| Crystal | Symmetry | Method | Result |
|---|---|---|---|
| intermetallic HfPtAl$_{5}$ | P4/mmm | r²SCAN | average volume of hafnium atoms by Bader partitioning 16.8 Å³; average volume of platinum atoms by Bader partitioning 37.7 Å³; average volume of aluminum atoms by Bader partitioning 12.9 Å³ |
| Mg5AuZn2 | I4/mcm | r²SCAN | Im ε$_{inter}$ at ħω = 0.5 eV 186; Im ε$_{inter}$ at ħω = 0.75 eV 113; Im ε$_{inter}$ at ħω = 1 eV 74; Im ε$_{inter}$ at ħω = 1.25 eV 65; Im ε$_{inter}$ at ħω = 1.5 eV 32; Im ε$_{inter}$ at ħω = 2 eV 12 |
| intermetallic Ag$_{5}$InSn | P4/mmm | r²SCAN | per-atom electron population of the occupied Ag(4d) states 9.8; centre of gravity of the occupied Ag 4d states with respect to the Fermi energy -5.04 eV; per-atom electron population of the occupied In(5s) states 1.4; centre of gravity of the occupied In 5s states with respect to the Fermi energy -5.95 eV; per-atom electron population of the occupied In(5p) states 2.7; centre of gravity of the occupied In 5p states with respect to the Fermi energy -3.04 eV |
| lanthanum gold tin sulfide La$_{3}$AuSnS$_{7}$ | P6$_{3}$ | r²SCAN | energy separation between the two highest valence bands 0.00 eV |
| C2H13NO12Se2U | P-1 | r2SCAN+rVV10 | bulk-to-shear modulus ratio 2.11; longitudinal sound velocity 3.57 km s⁻¹; transverse sound velocity 1.93 km s⁻¹; Debye-averaged speed of sound 2.15 km s⁻¹; Debye temp. 295 K; lower limit of lattice thermal conductivity 0.88 W m-1 K-1 |
| lithium cadmium oxide Li$_{2}$CdO$_{2}$ | P$\bar{3}$m1 | HSE | computed bandgap 3.6 eV |
| intermetallic LaSc$_{2}$Fe | P4/mmm | r²SCAN | principal component of the electric field gradient at the lanthanum site -18.6 ×10²¹ V/m²; η of the EFG at La 0.00; La quadrupolar coupling constant C$_{Q}$ (absolute value) 92.6 MHz; highest-frequency La NQR line 19.8 MHz; principal component of the electric field gradient at the scandium site 0.46 ×10²¹ V/m²; η of the EFG at Sc 0.00 |
| C17H20F2N4O3S | P1 | r2SCAN+rVV10 | effective hole mass along a direction 14° from the a axis 4.2 mₑ; hole effective mass m$_{h}$* at 14° from the b* axis 16 mₑ |
| Sc$_{6}$SbS$_{5}$ | C2/m | r²SCAN | Re(ε) at 633 nm -1.3; imaginary part of the relative permittivity at 633 nm 4.1 |
| Ba3TeO6 | R-3 | r2SCAN+SOC | r2SCAN gap with SOC 3.31 eV |
| La2MnAl3 | P63/mmc | r²SCAN | average volume of lanthanum atoms by Bader partitioning 23.7 Å³; average volume of manganese atoms by Bader partitioning 20.2 Å³; average volume of aluminum atoms by Bader partitioning 22.2 Å³ |
| SrMgZnIn2 | I4mm | r²SCAN | d$_{NN}$(Mg–Zn) 2.65 Å; d$_{NN}$(Zn–In) 2.82 Å; d$_{NN}$(Sr–Zn) 3.47 Å |